{"formula": "hexagonal AuMgCa", "sg": "P-62m, No. 189", "xc": "DFT (r2SCAN)", "interband ε2 (0.5 eV)": 112, "interband ε2 (0.75 eV)": 43, "interband ε2 (1 eV)": 24, "interband ε2 (1.25 eV)": 18, "interband ε2 (1.5 eV)": 20, "interband ε2 (2 eV)": 12}
{"formula": "orthorhombic SnAu5Ag6", "sg": "Immm, No. 71", "xc": "DFT (r2SCAN)", "interband ε2 (3 eV)": 4.6, "interband ε2 (5 eV)": 4.1}
{"formula": "tetragonal MnCuS2", "sg": "I-42d, No. 122", "xc": "DFT (r2SCAN)", "interband ε2 (3 eV)": 6.4, "interband ε2 (5 eV)": 2.0}
{"formula": "hexagonal Tl3Ho5", "sg": "P63/mcm, No. 193", "xc": "DFT (r2SCAN)", "interband ε2 (3 eV)": 8.2, "interband ε2 (5 eV)": 10}